amorphous SiO2 (4.1 F nm⁻²), etch step (*O)SiF3 + Cl2(g) → *OCl + SiClF3(g) (Cl2 breaking the last Si-O back bond; once the site has reacted with 2 HF), site with one Si atom initially bonded to three F (1.56, 1.57, 1.57 Å) and one O (1.60 Å), 1.45 nm² surface cell by HSE06-D3(BJ)//r²SCAN+rVV10 (remark: not checked against measurements; a better way to the gas may need less; one patch of a glass that a learned potential made; one site of one small amorphous model; the surface is metastable, as it has a lower form) -> product desorption energy 0.31 eV